Calculated properties

Within r²SCAN on r²SCAN+rVV10 geometries, a surface Ge atom (bonded to 3 Si, and to Ta of the adsorbate; 0.4 Å below the adsorbate-free surface's top heavy atom) beside intact adsorbed TaCl5 on uncovered (100) face of Si0.5Ge0.5, reconstructed into asymmetric dimers with primitive (2×2) periodicity (θ = 0.82 nm⁻²) (remark: one random arrangement of the alloy; partly dissociated, with a bond stretched by over 18%) is found to have a Q_Bader of Ge (ground state) of -0.34 e and a Bader charge of Ge with the core hole (hole charge included) of -0.97 e. Within r²SCAN on r²SCAN+rVV10 geometries, a surface Ge atom (bonded to 3 Ge, and to Ga of the adsorbate; 0.1 Å above the adsorbate-free surface's top heavy atom) beside the adsorbed product of the step Ge-H* + GaMe3 → Ge-GaMe2* + CH4 on Ge(100)-(2×1), with one H on each dimer atom (coverage 0.78 per nm²) (remark: the product may have lower forms) is found to have a Q_Bader of Ge (ground state) of -0.15 e and a Bader charge of Ge with the core hole (hole charge included) of -0.47 e. Ge_i diffusion in ZrC [Fm-3m] was studied in r2SCAN, where its net Bader charge of the Ge atom in the transition state equals 0.43 e, its Ge magnetic moment at the saddle point equals 0 μ_B, its V_rel (saddle point) equals 22.2 Å3, its shortest Ge–C separation in the transition-state geometry equals 1.85 Å and its shortest Ge–Zr separation in the transition-state geometry equals 2.28 Å. Within r2SCAN, an extra Ge atom in amorphous TiB2 (relaxed from the largest voids, mean over sites) (remark: a learned potential made the glass) is found to have a Ge Bader charge in the transition state for the lowest-barrier migration hop of -0.26 e, a volume enclosed by the zero-flux surfaces around Ge at the lowest-barrier hop's saddle point of 16.7 Å3, a magnetic moment of Ge at the saddle point of the lowest-barrier hop of 0 μ_B and a distance from Ge to its nearest atom at the easiest hop's saddle of 2.09 Å.